Calculated properties

Crystal  Symmetry  Theory  Result  experiment
TiNb₅C₃  R3  DFT-r2SCAN  theoretical density 7.268 g/cm³; mean nearest-neighbour (NN) spacing 2.176 angstrom; lattice parameter along the a axis 5.399 angstrom; lattice constant c 14.89 angstrom; mean distance between the niobium site and the 3 closest atoms 2.191 angstrom  -
ordered In₀.₂₅Al₀.₅Ga₀.₂₅P₀.₂₅Sb₀.₇₅  Cm  DFT-r2SCAN  theoretical density 4.677 g/cm³; mean nearest-neighbour (NN) spacing 2.545 angstrom; lattice parameter along the a axis 8.628 angstrom; b lattice parameter 8.604 angstrom; lattice constant c 6.072 angstrom; conventional unit-cell parameter β 90.29 degrees  -
ordered In₀.₂₅Ga₀.₇₅As₀.₅Sb₀.₂₅P₀.₂₅  Pm  DFT-r2SCAN  theoretical density 5.192 g/cm³; mean nearest-neighbour (NN) spacing 2.468 angstrom; lattice parameter along the a axis 7.167 angstrom; b lattice parameter 4.128 angstrom; lattice constant c 7.186 angstrom; conventional unit-cell parameter β 109.5 degrees  -
CsH₂N  P2₁/m  DFT-PBEsol  theoretical density 3.600 g/cm³; mean nearest-neighbour (NN) spacing 1.540 angstrom; lattice parameter along the a axis 5.098 angstrom; b lattice parameter 4.178 angstrom; lattice constant c 6.602 angstrom; conventional unit-cell parameter β 102.3 degrees  CsH2N (tetragonal, P4/nmm): density = 3.7 g/cm³ (298 K)